| Formula | Method | Remark | Electron barrier [eV] | Hole barrier [eV] |
|---|---|---|---|---|
| CaPb3 on diamond(110) | r²SCAN with HSE06 band edges | this method failed its lab check | 3.80 | 1.50 |
| monolayer α-In2Se3 (octahedral In down) on HfSiS | r²SCAN+rVV10 with HSE06 band edges | this method failed a lab check: a barrier's change between two contacts, against spectra | -0.203 | 1.741 |
| MgCu2 on Ge(110) | r²SCAN with HSE06 band edges | this method failed its lab check | 0.51 | 0.14 |
| MgLa on InAs(110) | r²SCAN with HSE06 band edges | this method failed its lab check | -0.50 | 0.75 |